Calculated properties

Compound & Space group & Theory & Remark & Energy of mixing ΔE_mix (reference states: AuHgS and AgHgS, both in space group C2/m) [meV per atom] \\
\hline
AgAu3Hg4S4 & P-1, #2 & PBEsol & doubtful: the cell and its end members may not have kept one structure & 1.004 \\